Q: What does DFT-r2SCAN give for Rb2NbO3F (space group I4mm, No. 107)?
A: The formation energy is -2.78 eV atom⁻¹.

Q: What does DFT-r2SCAN give for Sr2LaNi9 (space group R-3m, No. 166)?
A: The formation energy is -0.06 eV atom⁻¹.

Q: What does r²SCAN+U+rVV10 give for Mn(OH)Br (space group P63mc, No. 186)?
A: The formation energy is -1.40 eV atom⁻¹.

Q: What does r²SCAN+rVV10 give for Mg2In2SeS4 (space group P-3m1)?
A: The formation energy is -1.12 eV atom⁻¹.

Q: What does DFT-r2SCAN give for Zr2Re (space group P42/mnm, No. 136)?
A: The formation energy is -0.13 eV atom⁻¹.

Task: estimate the DFT-r2SCAN result for CaYSe2 (space group P4/mmm, No. 123).
Answer: formation energy -2.15 eV atom⁻¹

Task: estimate the DFT-r2SCAN result for YScTeS (space group R3m, No. 160).
Answer: formation energy -1.79 eV atom⁻¹

Task: estimate the DFT-r2SCAN result for Rb3In3RhO8 (space group R-3m, No. 166).
Answer: formation energy -1.58 eV atom⁻¹

Task: estimate the DFT-r2SCAN result for Pt2Ag8Au (space group C2/m, No. 12).
Answer: formation energy -0.03 eV atom⁻¹

Task: estimate the r²SCAN+U+rVV10 result for Rb2AgFeBr6 (space group Fm-3m).
Answer: formation energy -1.18 eV atom⁻¹

Task: estimate the r²SCAN+U result for LiFe(SeO3)2 (space group I-42d, No. 122).
Answer: formation energy -1.39 eV atom⁻¹

Task: estimate the DFT-r2SCAN result for Sc3AuAl2 (space group P4/mmm, No. 123).
Answer: formation energy -0.59 eV atom⁻¹